MoP2 [Cmc21], (010) surface, 16.7 Å film; DFT-PBEsol; ⟨dNN⟩ 2.265 Å; film thickness measured between the outermost atomic centers 15.65 Å; separation of the closest pair of atoms 2.149 Å
MnP-type palladium monogermanide [Pnma], (010) surface, slab thickness = 7.0 Å; DFT (r2SCAN); ⟨dNN⟩ 2.458 Å; film thickness measured between the outermost atomic centers 5.172 Å; separation of the closest pair of atoms 2.432 Å
cotunnite strontium difluoride, (001) surface, slab thickness = 7.4 Å; DFT-PBEsol; ⟨dNN⟩ 2.386 Å; film thickness measured between the outermost atomic centers 6.112 Å; separation of the closest pair of atoms 2.363 Å
PtSeTe [P3m1], sheet, 1-layer; PBE+D3(BJ); ⟨dNN⟩ 2.608 Å; separation of the outermost nuclei along the surface normal 12.76 Å; lattice parameter along the a axis 3.907 Å
rock salt rubidium fluoride, (001) surface, slab thickness = 17.2 Å; DFT (r2SCAN); ⟨dNN⟩ 2.789 Å; film thickness measured between the outermost atomic centers 14.07 Å; separation of the closest pair of atoms 2.767 Å
RuSn2 [I4/mcm], (101) surface, slab thickness = 4.2 Å; DFT-PBEsol; ⟨dNN⟩ 2.642 Å; film thickness measured between the outermost atomic centers 2.443 Å; separation of the closest pair of atoms 2.641 Å
SnPtSe4 [Imma], (110) surface, 10.9 Å film; DFT-PBE; ⟨dNN⟩ 2.528 Å; film thickness measured between the outermost atomic centers 9.121 Å; separation of the closest pair of atoms 2.437 Å
NbS2 [P63/mmc], sheet, 1 layer; PBE+D3(BJ); ⟨dNN⟩ 2.471 Å; separation of the outermost nuclei along the surface normal 3.132 Å; lattice parameter along the a axis 3.310 Å